HfTe [P-6m2, hexagonal], (11-20) surface, 7.4 Å thick film by HSEsol (remark: doubtful: it includes the strain energy of another functional's geometry) => surface energy σ 1.24 J/m2
CsSbSn [P63mc, hexagonal], (11-20) surface, 6.7 Å thick film by PET-OMat-S (machine-learned potential) => surface energy σ 0.17 J/m2
Nb4Ti [C2/m, monoclinic], (100) surface, 20.2 Å thick film by DFT-LDA (remark: doubtful: it includes the strain energy of another functional's geometry) => surface energy σ 2.69 J/m2
Pd3S2 [R32, rhombohedral], (10-11) surface, 8.7 Å thick film by hybrid DFT (HSE06) (remark: doubtful: it includes the strain energy of another functional's geometry) => surface energy σ 0.48 J/m2
NSr [C2/m, monoclinic], (001) surface, 6.6 Å thick film by r2SCAN+D3(BJ) => surface energy σ 0.68 J/m2
alpha-P2W, (100) surface, 11.1 Å thick film by DFT (PBEsol) => surface energy σ 1.80 J/m2
Ti2Al [P63/mmc], (10-10) surface, 3.9 Å film by DFT (PBEsol) => surface energy σ 2.38 J/m2
Ag4Cu [C2/c], (001) surface, 9.2 Å film by HISS (remark: doubtful: it includes the strain energy of another functional's geometry) => surface energy σ 0.86 J/m2
B2CoFeLa [I-4m2, tetragonal], (100) surface, 7.3 Å thick film by hybrid DFT (HSE06) (remark: doubtful: it includes the strain energy of another functional's geometry) => surface energy σ 2.49 J/m2
Ni3Sn4 [R-3m, rhombohedral], (10-11) surface, 10.5 Å thick film by BEEF-vdW (remark: doubtful: it includes the strain energy of another functional's geometry) => surface energy σ 0.87 J/m2
Bi2CaSc [R-3m, rhombohedral], (11-20) surface, 12.7 Å thick film by hybrid DFT (HSE06) (remark: doubtful: it includes the strain energy of another functional's geometry) => surface energy σ 0.55 J/m2
InMnTi2 [P4/mmm, tetragonal], (110) surface, 6.4 Å thick film by WC (remark: doubtful: it includes the strain energy of another functional's geometry) => surface energy σ 1.97 J/m2
As3Ga4In2Sb3 [P31m, trigonal], (10-10) surface, 12.7 Å thick film by DFT (r2SCAN) => surface energy σ 0.49 J/m2
AgGaZn [P3m1, trigonal], (11-20) surface, 8.8 Å thick film by OFR2 (remark: doubtful: it includes the strain energy of another functional's geometry) => surface energy σ 0.79 J/m2
CoMoNi2Si5 [I-4m2, tetragonal], (100) surface, 3.8 Å thick film by hybrid DFT (HSE06) (remark: doubtful: it includes the strain energy of another functional's geometry) => surface energy σ 1.74 J/m2
Co2Ni2Pt [R-3m, rhombohedral], (10-11) surface, 6.7 Å thick film by r2SCAN+rVV10 (remark: doubtful: it includes the strain energy of another functional's geometry) => surface energy σ 2.48 J/m2
Ga2IrO6 [Pnnm, orthorhombic], (001) surface, 12.5 Å thick film by hybrid DFT (HSE06) (remark: doubtful: it includes the strain energy of another functional's geometry) => surface energy σ 1.53 J/m2
AgBa2Cu [R3m, rhombohedral], (11-20) surface, 4.6 Å thick film by PET-OMat-S (machine-learned potential) => surface energy σ 0.42 J/m2
B2CRh2Th [I4/mmm, tetragonal], (100) surface, 3.8 Å thick film by hybrid DFT (HSE06) (remark: doubtful: it includes the strain energy of another functional's geometry) => surface energy σ 2.19 J/m2
NbPd3Zn2 [P4/mmm, tetragonal], (110) surface, 8.0 Å thick film by r2SCAN+rVV10 => surface energy σ 2.13 J/m2
AuS4V2 [Imm2, orthorhombic], (100) surface, 4.7 Å thick film by DFT (PBEsol) => surface energy σ 1.12 J/m2
Ca2SrTe3 [Immm, orthorhombic], (010) surface, 12.8 Å thick film by optB88-vdW (remark: doubtful: it includes the strain energy of another functional's geometry) => surface energy σ 0.43 J/m2
Ti3Nb [Amm2], (010) surface, 9.5 Å film by MS-PBEl (remark: doubtful: it includes the strain energy of another functional's geometry) => surface energy σ 1.91 J/m2
Al4NbNi2Ru3 [Amm2, orthorhombic], (010) surface, 4.2 Å thick film by SevenNet-0 (machine-learned potential) => surface energy σ 1.68 J/m2